Calculated properties

Crystal & Space group & System & Theory & Remark & Result \\
\hline
H-terminated Si(110) (apart from the reaction site) & - & band of the scissor of GeH2 bonded to Ge and Si (one mode per cell) at the reacting site after the step Ge2H6(g) → Ge2H5* + H* (at two bonded surface atoms (bare Si and bare Si)), computational cell 1.3 nm² in area & rev-vdW-DF2 & the product may have lower forms & wave number (harmonic) 820 cm⁻¹ \\
AlH2(dmap) adsorbed on Al-terminated Ni2Al3(10-11) & - & dmap: 1-dimethylamino-2-propoxide & r2SCAN+rVV10//rev-vdW-DF2 & the same calculation in rev-vdW-DF2 missed its lab check on binding energies & harmonic free energy of adsorption at 10 Pa and 200 °C -1.40 eV; harmonic free energy of adsorption at 10 Pa and 300 °C -1.10 eV; harmonic free energy of adsorption at 10 Pa and 400 °C -0.80 eV \\
bare buckled-dimer Ge(100)-p(2×2) + F (15.6 nm⁻²) & - & recoil ejection of F from the surface, single recoil event of 6.694 eV, outermost F knocked outward at 0° to the surface normal, 1 F-Ge bond to the substrate, 1.28 nm² supercell at 0 K & r2SCAN molecular dynamics & - & net upward shift of the fluorine atom 6.74 fs into the trajectory 0.54 angstrom; net upward shift of the fluorine atom 14.52 fs into the trajectory 1.06 angstrom; net upward shift of the fluorine atom 23.94 fs into the trajectory 1.57 angstrom; net upward shift of the fluorine atom 35.11 fs into the trajectory 2.05 angstrom; net upward shift of the fluorine atom 47.77 fs into the trajectory 2.52 angstrom; net upward shift of the fluorine atom 63.93 fs into the trajectory 3.04 angstrom \\
amorphous In-Ga-Zn-O (In:Ga:Zn = 1:2:1) & - & O atom (neighbours Ga at 1.89 Å (which has 4 O), Ga at 1.93 Å (4 O), Zn at 2.04 Å (4 O), Zn at 2.12 Å (4 O); 2.56 Å from the defect) at an O vacancy holding one H (charge +1; as H on metal; the missing O was bonded to 2 Ga and 1 Zn; nearest metals Ga at 1.7 Å, Zn at 2.2 Å, Ga at 2.9 Å, Ga at 3.0 Å and Zn at 3.3 Å) & HSE06 ΔSCF on r2SCAN geometries & not checked against measurements; a learned potential made the glass; includes a lasting rearrangement of the glass; without the cell's charged background, about 0.2 eV higher per unit of positive charge & XPS chemical shift ΔE_b of the O 1s level relative to its mean in the defect-free film 1.16 eV \\
interstitial H in non-crystalline Ga-Zn oxide of metal ratio Ga:Zn = 1:5 & - & sample #7 (150 atoms), Fermi level at the CBM, relative to ½H₂ & r2SCAN meta-GGA & a learned potential made the glass; the activation energy is too high, to judge by measurements & ΔE_f(min) + ΔE_m(long-range) for charge state +1 0.12 eV \\
β-Si3N4(0001) with 6.0 NH2 and 6.0 NH per nm² & - & reaction N-H* + Co(iPr-amd)2 → N-Co(iPr-amd)* + HiPr-amd (first ligand exchange; iPr-amd = N,N'-diisopropylacetamidinato), 1.50 nm² cell & rev-vdW-DF2//r2SCAN+rVV10 & r2SCAN+rVV10 missed its lab check on barriers; a higher saddle may lie on the way; a structure isn't fully relaxed & TS energy vs. separated reactants -0.09 eV \\
zinc-blende InP & F4̄3m & Cr atom occupying an In lattice site (Cr_{In}), charge q = 0, 2S = 3 & HSE06 (partly with r2SCAN force constants) + T-matrix & not checked against measurements; leaves out scattering by the defect's spin or reorientation; rough, as its electronic state depends on the k-points; rough, as an atom is too loosely held to be harmonic & first (lowest) phonon-scattering resonance frequency, from phase shifts, whether sharp or broad 0.29 THz \\
bare Ti(0001) & - & reaction N2H4 → NH2* + NH2* (dissociative adsorption), 1.19 nm² cell & r2SCAN+rVV10 & r2SCAN+rVV10's magnetism here may be an artefact & zero-point vibrational contribution to ΔE_ads in the pre-reaction state 0.06 eV; change in zero-point energy from the separated reactants to the product -0.15 eV \\